DFT results

| crystal | symmetry | method | bulk modulus [GPa] | measured |
|---|---|---|---|---|
| tetragonal As1 Be1 Li1 | P4/nmm | DFT-r2SCAN | 57 | - |
| baryte (barium sulfate) | - | r2SCAN+rVV10 | 63 | bulk modulus = 55 GPa (barite, single crystal, 298 K, adiabatic) |
| orthorhombic Sc2 Se2 Te1 | Immm | r2SCAN+rVV10 | 49 | - |
| cubic HfOS (hafnium oxysulfide) | P2$_1$3 | r2SCAN+rVV10 | 156 | - |